{"formula": "reaction RhCp(CO)2* + H* → Rh(CO)2* + CpH* on Rh(211)", "xc": "rev-vdW-DF2", "remark": "the saddle is only one stage's, and another may be higher; DFT didn't follow the whole path", "Rh-C distance in the transition state (breaking bond) [Å]": 2.56, "C-H distance in the transition state (forming bond) [Å]": 1.54, "magnitude of the transition state's imaginary frequency (rigid slab) [cm-1]": 823, "net Bader charge on the adsorbate in the transition state [e]": -0.41, "zero-point correction to the forward barrier [eV]": 0.00}
{"formula": "RhCl(CO)2(a) → RhCl(CO)(a) + CO(a), RhAl(110), Al/Rh termination", "xc": "rev-vdW-DF2", "remark": "it probably has a faster way to split", "Rh-C distance in the transition state (breaking bond) [Å]": 2.32, "magnitude of the transition state's imaginary frequency (rigid slab) [cm-1]": 93, "net Bader charge on the adsorbate in the transition state [e]": -1.25, "zero-point correction to the forward barrier [eV]": -0.02}
{"formula": "reaction Rh(C2H4)2(Cp)* → Rh(C2H4)(Cp)* + C2H4* on Si-terminated MnP-type RhSi(011) (axes b < a < c)", "xc": "rev-vdW-DF2", "Rh-C distance in the transition state (breaking bond) [Å]": 2.96, "magnitude of the transition state's imaginary frequency (rigid slab) [cm-1]": 82, "net Bader charge on the adsorbate in the transition state [e]": 0.01, "zero-point correction to the forward barrier [eV]": -0.10}